Simulation summary

compound & symmetry & functional & result \\
\hline
tetragonal Fe$_{2}$Sr$_{3}$O$_{5}$I$_{2}$ & I4/mmm & r²SCAN+U & theoretical direct gap E$_{g}$^dir 2.47 eV \\
Ca2Y2BeN4 & I4/mmm & HSE & theoretical direct gap E$_{g}$^dir 1.59 eV \\
monoclinic PtLiCsSe$_{3}$ & P2$_{1}$/m & HSE & theoretical direct gap E$_{g}$^dir 1.53 eV \\
tetragonal TcLi$_{3}$O$_{4}$ & I-42m & HSE & theoretical direct gap E$_{g}$^dir 3.05 eV \\
tetragonal TlCs$_{3}$Br$_{4}$ & I4$_{1}$/amd & HSE & theoretical direct gap E$_{g}$^dir 4.90 eV \\
tetragonal Al$_{2}$CuPN$_{4}$ & I-42m & HSEsol & theoretical direct gap E$_{g}$^dir 4.06 eV; density ρ 4.34 g/cm^3 \\
CsLaO2 & P63/mmc & HSE & theoretical direct gap E$_{g}$^dir 4.30 eV; density ρ 5.99 g/cm^3; energy relative to competing phases -55 meV atom⁻¹ \\
rhombohedral VNiK$_{2}$Cl$_{6}$ & R-3 & r²SCAN+U & theoretical direct gap E$_{g}$^dir 2.54 eV \\
orthorhombic Hg$_{3}$Na$_{2}$S$_{4}$ & Ibam & HSE & theoretical direct gap E$_{g}$^dir 2.23 eV \\
CClF3 & Cmc21 & HSE & theoretical direct gap E$_{g}$^dir 8.44 eV; density ρ 1.48 g/cm^3; energy relative to competing phases 21 meV atom⁻¹ \\
monoclinic InScLi$_{2}$Br$_{6}$ & C2/m & HSE & theoretical direct gap E$_{g}$^dir 2.24 eV \\
triclinic RbAs$_{3}$O$_{4}$Cl$_{2}$ & P1 & r²SCANh & theoretical direct gap E$_{g}$^dir 5.09 eV; density ρ 3.17 g/cm^3 \\
orthorhombic AlAsO$_{3}$ (aluminium arsenite) & Pnma & HSE & theoretical direct gap E$_{g}$^dir 4.96 eV \\
GdInI & P-3m1 & r²SCAN+rVV10 & theoretical direct gap E$_{g}$^dir 0.37 eV \\
monoclinic WHfO$_{5}$ & C2/c & HSE & theoretical direct gap E$_{g}$^dir 4.25 eV; density ρ 6.06 g/cm^3 \\
monoclinic C$_{3}$NI & P2$_{1}$/m & r²SCAN+D4 & theoretical direct gap E$_{g}$^dir 3.47 eV \\